With r2SCAN meta-GGA, we obtain for rhombohedral Mg2Ga13 (R-3m) an energy of formation of 0.04 eV per atom.